[DFT-r2SCAN] V3NbTa2C3 [P3m1] (remark: doubtful: the average over energy may be far from the value at the Fermi level itself, and can even change the other way): DOS near EF (about ±0.2 eV) = 0.346 states/eV per atom
[WC] W4MoTa3 [P4/mmm]: DOS near EF (about ±0.2 eV) = 0.497 states/eV per atom
[AM05] Ti4CN [I-4m2]: DOS near EF (about ±0.2 eV) = 0.542 states/eV per atom
[HISS] Nb2In [I4/mmm]: DOS near EF (about ±0.2 eV) = 0.497 states/eV per atom, average vF = 5.195 10⁵ m/s